{"formula": "amorphous HfO2 surface with an OH density of 6.7 nm⁻²", "case": "reaction [C6H5N]H* + ZrCp(NMe2)3 → [C6H5N]Zr(C5H5)(NMe2)2* + HNMe2 (ZrCp(NMe2)3 = (cyclopentadienyl)tris(dimethylamido)zirconium) at a full inhibitor layer of aniline (bound by aniline + OH* → C6H6N* + H2O; 4.2 per nm²), 1.19 nm² cell, gas at 10 Pa", "xc": "transition-state theory on HSE06-D3(BJ)//r²SCAN+rVV10", "remark": "not checked against measurements; from a constrained structure, not a true saddle; one patch of a glass that a learned potential made; the final products' energy is unknown; with estimated vibrations", "base-10 logarithm of the per-site net rate in s⁻¹ at 150 °C, assuming no competing reactions": -40.8, "base-10 logarithm of the per-site net rate in s⁻¹ at 250 °C, assuming no competing reactions": -34.0, "base-10 logarithm of the per-site net rate in s⁻¹ at 350 °C, assuming no competing reactions": -29.4}
{"formula": "bare Cu(100) slab", "case": "bis(ethylcyclopentadienyl)ruthenium adsorbed on a full inhibitor layer of (dimethylamino)trimethylsilane (bound by SiMe3(NMe2) → SiC5H14N* + ½ H2; 2.0 per nm²), 1.01 nm² cell", "xc": "rev-vdW-DF2//r²SCAN+rVV10", "remark": "not checked against measurements; crowded by its periodic images", "molecular adsorption energy (negative if bound) [eV]": -0.73}
{"formula": "bare W(110) slab", "case": "reaction Mo(NtBu)2(NMe2)2 → Mo(NtBu)2(NMe2)* + NMe2* (Mo(NtBu)2(NMe2)2 = bis(tert-butylimido)bis(dimethylamido)molybdenum) at a full inhibitor layer of aniline (bound by aniline → C6H6N* + ½ H2; 2.7 per nm²), 1.48 nm² cell, gas at 10 Pa", "xc": "transition-state theory on optB88-vdW//r²SCAN+rVV10", "remark": "not checked against measurements; with estimated vibrations", "log10 of the first-order rate constant for reaction of the adsorbed species, in s⁻¹, at 250 °C": -14.4}
{"formula": "bare W-terminated WC(0001)", "case": "bis(cyclopentadienyl)ruthenium adsorbed, 0.88 nm² cell", "xc": "RPBE//r²SCAN+rVV10", "remark": "not checked against measurements; a lower, reacted state exists; the adsorbed molecule has a nearly broken bond", "molecular adsorption energy (negative if bound) [eV]": 0.33}
{"formula": "α-cristobalite SiO2(101) with 4.9 NH2 per nm²", "case": "MoOCl4 adsorbed, 1.63 nm² cell", "xc": "transition-state theory on rev-vdW-DF2//r²SCAN+rVV10", "remark": "not checked against measurements; the slab has a lower form; the surface is metastable, as it has a lower form", "Arrhenius activation energy of molecular desorption at 250 °C [eV]": 0.96, "base-10 logarithm of the rate constant for desorption of the intact molecule in s⁻¹ at 150 °C": 6.1, "base-10 logarithm of the rate constant for desorption of the intact molecule in s⁻¹ at 250 °C": 8.3, "base-10 logarithm of the rate constant for desorption of the intact molecule in s⁻¹ at 350 °C": 9.8, "base-10 logarithm of the rate constant for desorption of the intact molecule in s⁻¹ at 450 °C": 10.9}
{"formula": "bare Ru(0001) slab", "case": "reaction [C4H6O2]H* + RuO4 → [C4H6O2]ORuO2(OH)* at a full inhibitor layer of butanoic acid (bound by nPrCOOH → C4H7O2* + ½ H2; 6.3 per nm²), 1.57 nm² cell", "xc": "rev-vdW-DF2//r²SCAN+rVV10", "remark": "not checked against measurements; an unconfirmed saddle", "apparent activation energy relative to the separated reactants [eV]": 0.64}
{"formula": "AlN(0001) with 0.75 ML NH2 and 0.25 ML NH3 on the surface Al atoms, after the reaction N-H* + MoOF4 → N-MoOF3* + HF", "case": "reaction MoOF3* + H2 → MoHOF2* + HF, 1.00 nm² cell", "xc": "r²SCAN+rVV10", "remark": "not checked against measurements; the polar slab has an unscreened field; the precursor's own reaction is doubtful; the reference surface relaxed to a lower form", "surface reaction barrier starting from the adsorbed state [eV]": 1.38, "apparent activation energy relative to the separated reactants [eV]": 1.29, "reaction energy from the separated reactants to the adsorbed products [eV]": 1.05, "net reaction energy with reactants and products at infinite separation [eV]": 1.59, "reaction energy for desorption of the gaseous product [eV]": 0.54}
{"formula": "amorphous Si3N4 with 4.3 NH2 and 4.3 NH per nm², carrying the product of N-H* + MoCp2H2 → N-MoH2(C5H5)* + CpH", "case": "reaction MoH2(C5H5)* + H2 → MoH3* + CpH, 1.16 nm² cell", "xc": "r²SCAN+rVV10", "remark": "its edge-sharing tetrahedra may be unusually reactive; one patch of a glass that a learned potential made; the slab has a lower form", "length of the new Mo-H bond in the product [Å]": 1.69}
{"formula": "O-precovered Mo(110) (θ = 0.5 ML, threefold hollows, 2×1 structure)", "case": "MoO2Cl2 adsorbed on a full inhibitor layer of butanethiol (bound by BuSH → C4H9S* + ½ H2; 5.0 per nm²), 1.82 nm² cell", "xc": "r²SCAN+rVV10", "remark": "not checked against measurements", "molecular adsorption energy (negative if bound) [eV]": -0.73}
{"formula": "disordered RuO2 layer on Ru(0001), with 3.8 OH per nm² (a model of ruthenium's native oxide)", "case": "reaction O-[C3H9Si]* + Ru(EtCp)2 → O-Ru(EtCp)* + [C3H9Si]EtCp (Ru(EtCp)2 = bis(ethylcyclopentadienyl)ruthenium) at a full inhibitor layer of (dimethylamino)trimethylsilane (bound by SiMe3(NMe2) + H* → SiC3H9* + C2H7N; 2.5 per nm²), less one molecule per cell,, 1.57 nm² cell, gas at 10 Pa", "xc": "transition-state theory on rev-vdW-DF2//r²SCAN+rVV10", "remark": "not checked against measurements; a structure isn't fully relaxed; from a constrained structure, not a true saddle; its electronic state is in doubt; one patch of a glass that a learned potential made; other bonds change too; the final products' energy is unknown; with estimated vibrations", "base-10 logarithm of the per-site net rate in s⁻¹ at 150 °C, assuming no competing reactions": -35.4, "base-10 logarithm of the per-site net rate in s⁻¹ at 250 °C, assuming no competing reactions": -28.8, "base-10 logarithm of the per-site net rate in s⁻¹ at 350 °C, assuming no competing reactions": -24.3}
{"formula": "clean TiN (100) facet", "case": "reaction [C7H8N]* + MoCl5 → Cl* + [C7H8N]MoCl4* at a full inhibitor layer of p-toluidine (bound by toluidine → C7H8N* + ½ H2; 5.6 per nm²), less one molecule per cell,, 1.78 nm² cell, gas at 10 Pa", "xc": "transition-state theory on r²SCAN+rVV10", "remark": "not checked against measurements; each molecule is taken to wait as the bound ion; from a constrained structure, not a true saddle; in the adsorbed product the ligand only bridges to the surface; the adsorbed precursor is ionized, so this holds only at about one per cell; the product can fall back, so it assumes a further step that takes 1 s; the top may be a constrained point on the way into the layer; the top of the way in, as none of the reaction's own was located; with estimated vibrations", "base-10 logarithm of the per-site net rate in s⁻¹ at 250 °C, assuming no competing reactions": -7.7, "base-10 logarithm of the per-site net rate in s⁻¹ at 400 °C, assuming no competing reactions": -8.0, "base-10 logarithm of the per-site net rate in s⁻¹ at 550 °C, assuming no competing reactions": -9.2}
{"formula": "Cu2O(100) with 5.6 bridging OH per nm² (a model of copper's native oxide), carrying the product of O-H* + Ru(acac)2(CO)2 → O-Ru(acac)(CO)2* + Hacac", "case": "H2 adsorbed, 1.43 nm² cell", "xc": "rev-vdW-DF2//r²SCAN+rVV10", "remark": "not checked against measurements; the precursor's own reaction is doubtful; the reference surface relaxed to a lower form", "molecular adsorption energy (negative if bound) [eV]": -0.53}
{"formula": "hydroxylated (0001) surface of wurtzite ZnO with 5.6 bridging OH groups per nm²", "case": "HfCl4 adsorbed on a full inhibitor layer of (dimethylamino)trimethylsilane (bound by SiMe3(NMe2) + H* → SiC3H9* + C2H7N; 2.8 per nm²), less one molecule per cell,, 1.44 nm² cell", "xc": "transition-state theory on r²SCAN+rVV10", "remark": "not checked against measurements; the polar slab has an unscreened field; with estimated vibrations", "Arrhenius activation energy of molecular desorption at 250 °C [eV]": 3.54, "log10 of the attempt frequency for molecular desorption in s⁻¹ at 250 °C": 17.9, "base-10 logarithm of the rate constant for desorption of the intact molecule in s⁻¹ at 150 °C": -24.2, "base-10 logarithm of the rate constant for desorption of the intact molecule in s⁻¹ at 250 °C": -16.2, "base-10 logarithm of the rate constant for desorption of the intact molecule in s⁻¹ at 350 °C": -10.7}
{"formula": "amorphous MoO3 with 4.1 OH per nm² (a model of molybdenum's native oxide)", "case": "reaction [C2H3O2]* + MoCl5 → Cl* + [C2H3O2]MoCl4* at a full inhibitor layer of acetic acid (bound by AcOH + OH* → C2H3O2* + H2O; 4.1 per nm²), 1.46 nm² cell", "xc": "HSE06-D3(BJ)//r²SCAN+rVV10", "remark": "not checked against measurements; a structure isn't fully relaxed; one patch of a glass that a learned potential made; the reference layer relaxed to a lower form", "reaction energy from the separated reactants to the adsorbed products [eV]": -0.94}